Crystal	Symmetry	Case	Functional	Remark	Result
Si (silicon)	-	substitutional Y, charge state -1, off-center Y, free-carrier scattering neglected, defect concentration 1×10²⁰ cm⁻³, 300 K, RTA	HSE06 (partly with r2SCAN force constants) + T-matrix and Boltzmann transport	the same calculation in r2SCAN missed its lab check on dopants that give free carriers; from a small supercell, whose images affect the defect strongly; rough, as an atom is too loosely held to be harmonic	frequency below which phonons contribute 50% of κ_L 2.1 THz; phonon mean free path Λ corresponding to a normalized cumulative thermal conductivity of 50% 160 nm
hydroxylated WZ ZnO(10-10) (per nm²: 3.0 terminal OH, 3.0 μ-OH, 3.0 H2O)	-	band of the O-H stretch of OH bonded to Zn (4 modes per cell), slab model with a cell area of 1.3 nm²	DFT (PBEsol)	-	mean length of the bonds involved in the stretch 0.972 Å
diamond (carbon)	-	substitutional Au, charge-state-specific ground-state geometry	DD-r2SCAN	the spin is unsure	relaxation volume for q = -1, E_F at the VBM 16.1 Å3; relaxation volume (charge state -1, electron reservoir at the CBM) 15.2 Å3; rate of change of the formation energy with equibiaxial tensile strain in (001), charge -1, Fermi level at the top of the valence band -840 meV/%; rate of change of the formation energy with uniaxial-stress tensile strain along [110], q = -1, Fermi energy at the valence band edge, lowest value over orientations -466 meV/%; strain coefficient of the formation energy (tension positive) for uniaxial loading along [110] with free lateral relaxation, most positive over orientations, charge -1, Fermi level at E_V -366 meV/%
bare W(110)	-	C atom (bonded to 3 H and C; C-C 1.50 Å) of intact adsorbed acetone, coverage 0.88 per nm²	RPBE ΔSCF on r2SCAN+rVV10 geometries	not checked against measurements	core-level C 1s binding-energy shift (relative to C bonded to 3 H and C in gaseous acetone, after adding the adsorbate-free surface's work function) -1.77 eV
bixbyite indium oxide	#206	complex formed by Si incorporated on the In sublattice and an O interstitial, charge +2, spin 1/2, on the In site with 6 O at a mean 2.19 Å, about C1 symmetry, nucleus: Si with 6 O at 1.73 to 1.92 Å, part of the defect, 1.87 Å from the atom with the most spin	HSE06 hybrid DFT	the isotropic part lacks core polarization	Fermi-contact hyperfine coupling a for silicon-29 13.2 MHz; anisotropic ²⁹Si hyperfine constant b (A∥ = a + 2b) -0.39 MHz
3C-SiC	F-43m	Be on C's site, neutral, 2 unpaired electrons, 1e20 defects/cm³	PBEsol (partly with r2SCAN force constants) + T-matrix and Boltzmann transport	the same calculation in r2SCAN missed its lab check; leaves out scattering by the defect's spin or reorientation; from a small supercell, whose images affect the defect strongly	mean phonon-defect scattering rate τ⁻¹ at a frequency of 2 THz 3.7 ns⁻¹; mean phonon-defect scattering rate τ⁻¹ at a frequency of 3 THz 60 ns⁻¹; mean phonon-defect scattering rate τ⁻¹ at a frequency of 4 THz 310 ns⁻¹; mean phonon-defect scattering rate τ⁻¹ at a frequency of 6 THz 220 ns⁻¹; mean phonon-defect scattering rate τ⁻¹ at a frequency of 8 THz 190 ns⁻¹; mean phonon-defect scattering rate τ⁻¹ at a frequency of 12 THz 140 ns⁻¹
an isolated pair of neutral Zr and Cs atoms	-	lowest electronic state found, spin-unrestricted	scalar-relativistic r2SCAN	-	difference between the numbers of majority- and minority-spin electrons at 2.4 Å 3; difference between the numbers of majority- and minority-spin electrons at 2.6 Å 5; difference between the numbers of majority- and minority-spin electrons at 2.8 Å 5; difference between the numbers of majority- and minority-spin electrons at 3 Å 3
an adatom of H on free-standing monolayer GaS	-	-	r2SCAN+rVV10+SOC	the same atoms are lower as another defect; one charge is never the lowest in HSE06 (negative U); such values missed their lab check	ε(0/+) − E_v 1.78 eV; donor ionization energy (0/+) 1.03 eV; Fermi-level position of the +1/0 charge-state transition, with the vacuum level as zero -4.71 eV; acceptor ionization energy (-/0) 1.82 eV; E_c − ε(-/0) 0.98 eV; Fermi-level position of the 0/-1 charge-state transition, with the vacuum level as zero -4.67 eV
bare Ru(0001) surface	-	reaction Ru(EtCp)2 → C14H17Ru* + H* (dissociative adsorption), 1.01 nm² simulation cell	r2SCAN+rVV10	crowded by its periodic images	difference in zero-point energy between the transition state and the adsorbed state -0.17 eV; zero-point vibrational energy (ZPVE) correction to the TS energy, relative to the separated reactants -0.18 eV
bare Cu(111)	-	isopropanol adsorbed, 0.88 nm² cell	r2SCAN+rVV10	-	energy of molecular adsorption, with negative values meaning bound -0.71 eV
gaseous TeCl4	-	name: tellurium tetrachloride	binary-encounter-Bethe (BEB) theory on Hartree-Fock orbitals with an ωB97M-V threshold	not checked against measurements	electron-impact total ionization cross section (TICS) at 12 eV 0.236 Å²; electron-impact total ionization cross section (TICS) at 15 eV 1.90 Å²; electron-impact total ionization cross section (TICS) at 20 eV 5.89 Å²; electron-impact total ionization cross section (TICS) at 30 eV 11.2 Å²; electron-impact total ionization cross section (TICS) at 50 eV 15.4 Å²; electron-impact total ionization cross section (TICS) at 70 eV 16.1 Å²
HfZrO4	Pc	La on Zr's site, polar orthorhombic phase, Hf and Zr in alternate (001) planes, charge +2, spin 3/2, about C1 symmetry, nucleus: La with 8 O at 2.29 to 2.91 Å, part of the defect, 4.7 Å from the atom with the most spin	PBEsol on HSE06 geometries	a lower, rearranged state exists; the ground state is unsure; the defect's images may have set the spin's place; the isotropic part lacks core polarization	¹³⁹La isotropic hyperfine coupling constant 26.7 MHz; ¹³⁹La dipolar hyperfine term A_dip (A∥ = A_iso + 2A_dip) 14.9 MHz
gaseous MoSF2⁻	-	quartet, anion of: difluorosulfidomolybdenum	ωB97X-D3(BJ)	-	harmonic vibrational frequency of mode 1 of 6 (ascending order) 125 cm⁻¹; harmonic vibrational frequency of mode 2 of 6 (ascending order) 157 cm⁻¹; harmonic vibrational frequency of mode 3 of 6 (ascending order) 161 cm⁻¹; harmonic vibrational frequency of mode 4 of 6 (ascending order) 512 cm⁻¹; harmonic vibrational frequency of mode 5 of 6 (ascending order) 562 cm⁻¹; harmonic vibrational frequency of mode 6 of 6 (ascending order) 596 cm⁻¹
m-hafnium oxide	-	Ni incorporated on the Hf sublattice, N↑ − N↓ equivalent to 1 μB at q = +1 and 2 μB at q = 0	r2SCAN meta-GGA	the same atoms are lower as another defect; the spin is unsure; a lower electronic state was found; such values missed their lab check	PL band width W(0 K) for electron capture by the +1 state 0.53 eV
InGaZnO4 quenched into the amorphous state at 270 K ps⁻¹	-	In atom (bonded to 6 O at 2.05 to 2.28 Å), pristine, quenched model 8	r2SCAN with semicore states	such values missed their lab check, which had only other elements; a learned potential made the glass	¹¹⁵In NQCC (C_Q) -216 MHz
Cu4 Si6 Zr3	#139	cell and coordinates from the r²SCAN meta-GGA	LAK	-	resistivity–mean free path product for transport along a, constant-λ approximation 19.1 ×10⁻¹⁶ Ω m²; product of bulk resistivity and electron mean free path for current along c, with constant mean free path 52.8 ×10⁻¹⁶ Ω m²; ρλ product (constant mean free path, from the direction-averaged conductivity) 24.2 ×10⁻¹⁶ Ω m²
geminal-silanol-terminated α-quartz SiO2(0001) (9.7 OH nm⁻²)	-	etch step (*O)2Si(OH)2 + HCOOH(g) → (*O)Si(OCHO)(OH)2 + *OH (HCOOH breaking the Si-O back bond), lateral cell size: 1.44 nm²	HSE06-D3(BJ)//r2SCAN+rVV10 with a ωB97M-V cluster correction	r2SCAN+rVV10 missed its lab check on barriers	reaction barrier measured from the adsorbed initial state 2.22 eV; saddle-point energy relative to the separated-reactant asymptote 1.65 eV; activation energy of the reverse reaction 0.45 eV
hydroxylated α-Al2O3(0001), with 15.3 bridging OH per nm²	-	band of the Mo-F stretch of F bonded to Mo (2 modes per cell) at the reacting site before the step O-MoF5* + H2O → O-MoF4(OH)* + HF (earlier: MoF6 binds at O-H and loses F as HF), 1.4 nm² cell	DFT (PBEsol)	such values missed their lab check in r2SCAN+rVV10	intensity-weighted centroid of the harmonic frequencies 679 cm⁻¹
bare Mo(110)	-	ordered monolayer of the alkyne C14H26 (R-C≡CH → RCC* + ½ H2, R = dodecyl)	rev-vdW-DF2	not checked against measurements; a small difference, which magnifies errors	differential reaction energy per molecule from 3.58 to 4.09 molecules/nm² (negative = favorable) -3.7 eV; differential reaction energy per molecule from 4.09 to 4.77 molecules/nm² (negative = favorable) -4.2 eV
gas-phase dissociative ionization e⁻ + SiF4(py) → SiF4 + pyridine⁺ + 2 e⁻	-	py: pyridine	B2GP-PLYP-D3(BJ)//ωB97X-D3(BJ)	not checked against measurements	0 K thermochemical limit for the reaction 9.49 eV
Si–O bond cleavage in Si(OSiH3)(OH)2-OSiH3 (SiO2 cluster model) by HF2⁻ and NH4⁺ in aqueous solution	-	microsolvated by 3 additional H2O, c(preassociated etchant) = 1 mol/L, associative path	ωB97M-V/SMD//B3LYP-D4	this method missed its lab check	relative electronic energy of the pre-reactive complex (separated reactants set to zero) -48.6 kJ mol⁻¹; TS1 electronic energy relative to the free reactants (Si-F bond forms) -22.7 kJ mol⁻¹; electronic energy of formation of the first intermediate (adduct) from the isolated reactants -42.6 kJ mol⁻¹; E_el(TS2, H transfer) − E_el(separated reactants) -35.3 kJ mol⁻¹; electronic energy of the adduct intermediate IM2 with respect to the separated reactants -42.9 kJ mol⁻¹; third-step (Si–O bond scission) transition-state electronic energy relative to the reactants at infinite separation -40.1 kJ mol⁻¹
gas-phase reaction In(C5Me5) → In + C5Me5	-	-	PBE0-D3(BJ)	-	d(In-C) to the leaving ligand in the reactant 2.586 Å; total Mayer-Wiberg bond order to the leaving ligand 1.14; q_Bader(LG), reactant (LG = leaving group) -0.50 e; D_e (frozen fragment geometries) 315 kJ mol⁻¹
oxygen–magnesium neutral-atom pair in isolation	-	lowest-energy electronic state found	scalar-relativistic r2SCAN	-	highest occupied one-electron energy level at an internuclear separation of 0.7 Å -4.47 eV; highest occupied one-electron energy level at an internuclear separation of 0.8 Å -4.45 eV; highest occupied one-electron energy level at an internuclear separation of 0.9 Å -4.45 eV; highest occupied one-electron energy level at an internuclear separation of 1 Å -4.57 eV; highest occupied one-electron energy level at an internuclear separation of 1.1 Å -4.72 eV; highest occupied one-electron energy level at an internuclear separation of 1.2 Å -4.93 eV
CH2NH2* on Co/Si-terminated CoSi2(110)	-	-	rev-vdW-DF2	this method missed its lab check	ΔE_form with CH4, NH3 and H2 gases as the energy reference 0.18 eV
gaseous Hdmamp	-	name: 1-dimethylamino-2-methyl-2-propanol	ωB97M-V//ωB97X-D3(BJ)	-	proportion of N 2p character in the vertically ionised molecular orbital 63 %; proportion of H 1s character in the vertically ionised molecular orbital 19 %; proportion of C 2p character in the vertically ionised molecular orbital 9 %; RMS radius of the orbital vacated by vertical ionization 1.6 Å
S impurity at the coincidence-matched Cu(111)/Ta(110) (bcc) heterointerface	-	substituting on the most open Cu site, one solute atom per 0.78 nm², matched at 14:10 surface cells, rotated by 10.2°, Ta strained by 3.1% and -2.7%	r2SCAN meta-GGA	not checked against measurements; an idealized interface, with no sites tried inside the Ta	impurity segregation energy with respect to the substitutional position in bulk Cu (negative = attractive) -1.32 eV
gas-phase dissociation GaH2(OEt) → GaH(OEt) + H	-	-	ωB97M-V//ωB97X-D3(BJ)	not checked against measurements	bond dissociation energy at 0 K 3.36 eV
reaction Ti(N(CH3)2)3(Cp)* → Ti(cyclo[CCHCHCHCH])(N(CH3)2)3* + H* on Si-terminated TiSi(210) (axes b < c < a)	-	-	harmonic transition-state theory on rev-vdW-DF2	this method missed its lab check on barriers; the barrier may be too low, as DFT didn't follow the whole path	log10(k_f/s⁻¹) at 200 °C 9.0; log10(k_f/s⁻¹) at 300 °C 9.6; log10(k_f/s⁻¹) at 400 °C 10.0; lg(k_rev/s⁻¹) at 300 °C, site-normalised, unit coverages -0.1; base-10 logarithm of the reactive sticking coefficient at 300 °C -0.3
AlCl3 adsorbed on GaN(0001), Cl-terminated at θ = 3/4 with respect to top Ga	-	molecularly adsorbed at 0.95 per nm²	RPBE-D3//r2SCAN+rVV10	not checked against measurements; the slab has an unscreened polarization field	E_ads (vs. ½ Al2Cl6) 0.16 eV
bond scission in CNH* to give NH* and a carbon adatom on the Si-terminated PtSi(011) facet (axes ordered b < a < c)	-	-	RPBE//rev-vdW-DF2	not checked against measurements; the surface itself rearranges	energy change of the surface reaction, each species adsorbed on its own 1.10 eV
amorphous In-Ga-Zn oxide (In:Ga:Zn = 2:1:1)	-	O atom (bonded to 2 In and 1 Zn at 1.98 to 2.09 Å), defect-free, quenched sample 2	HSE06 on r2SCAN geometries	such values missed their lab check; a learned potential made the glass	oxygen-17 quadrupolar coupling C_Q 3.99 MHz
amorphous In-Zn oxide (In:Zn = 2:1)	-	In atom (bonded to 6 O; 3.72 Å from the defect) at interstitial H (charge -1; as a hydroxyl; nearest metals In at 2.6 Å, Zn at 2.7 Å, In at 2.7 Å, In at 2.7 Å and Zn at 2.8 Å)	LAK on r2SCAN geometries	such values missed their lab check, which had only other elements; a learned potential made the glass; it may ionize in a larger cell; metals trap two of the electrons, and in HSE06 such forms are almost never as stable as charge +1	¹¹⁵In NQCC (C_Q) 258 MHz